Computed values

MnIrO₄ (#10), +2% (100) biaxial strain by DFT-LDA => net magnetic moment 0.39 μB/atom
FePt₃ (#139) by DFT (PBEsol) => net magnetic moment 0.94 μB/atom; vs experiment: FePt3 (disordered fcc, Fm-3m): saturation moment per atom = 1 μB (disordered by cold working, low temperature)